First-principles data

## K3SbTe4 [I-43m]
r2SCAN+rVV10 results
cell volume per atom: 37.5 Å³/atom

## CaNaSbTe3 [R3c]
DFT-r2SCAN results
cell volume per atom: 32.9 Å³/atom

## Sn2LiCsO3 [R-3c]
r2SCAN+rVV10 results
cell volume per atom: 21.8 Å³/atom

## cubic perovskite potassium calcium trichloride
DFT-HSE06 results
cell volume per atom: 31.1 Å³/atom